Computed values

[HSE06 on r²SCAN geometries] amorphous In-Zn oxide (In:Zn = 5:1), In atom (bonded to 6 O at 2.12 to 2.28 Å), defect-free, quenched sample 7 (remark: such values missed their lab check, which had only other elements; a learned potential made the glass): ¹¹⁵In C_Q = -155 MHz
[LAK on r²SCAN geometries] amorphous In-Ga-Zn-O (In:Ga:Zn = 2:3:1), In atom (with a share of the trapped electrons; neighbours O at 2.18, 2.19, 2.23 and 2.24 Å; nearest metal Ga at 2.69 Å; 3.87 Å from the defect) at an O vacancy holding one H (charge -1; as H on metal; the missing O was bonded to 1 In, 1 Ga and 2 Zn; nearest metals Zn at 1.8 Å, Zn at 1.9 Å, Ga at 2.1 Å, In at 2.4 Å and In at 3.4 Å) (remark: such values missed their lab check, which had only other elements; a learned potential made the glass; metals trap two of the electrons, and in HSE06 such forms are almost never as stable as charge +1): ¹¹⁵In C_Q = -171 MHz, electric field gradient asymmetry parameter = 0.78
[LAK on r²SCAN geometries] amorphous In-Ga-Zn oxide (In:Ga:Zn = 5:1:3), In atom (bonded to 6 O; 2.50 Å from the defect) at interstitial H (charge +1; as a hydroxyl; nearest metals Zn at 2.4 Å, Ga at 2.4 Å, In at 2.4 Å, In at 2.5 Å and Zn at 2.6 Å) (remark: such values missed their lab check, which had only other elements; a learned potential made the glass): ¹¹⁵In C_Q = 133 MHz
[DFT-r2SCAN] amorphous In-Ga oxide (In:Ga = 3:1), In atom (bonded to 5 O and 1 H; to 6 O without the defect; 2.07 Å from the defect) at an O vacancy holding one H (charge +1; as H on metal; the missing O was bonded to 4 In; nearest metals In at 2.0 Å, In at 2.2 Å, In at 2.4 Å, In at 2.6 Å and In at 3.3 Å) (remark: such values missed their lab check, which had only other elements; a learned potential made the glass): ¹¹⁵In C_Q = 176 MHz, electric field gradient asymmetry parameter = 0.23